First-principles data

* HfZrMoS6 (P312): r²SCAN (remark: doubtful: it includes the strain energy of another functional's geometry) mixing enthalpy with respect to P-31m HfZr2S6 and P-31m HfMo2S6 70.25 meV atom⁻¹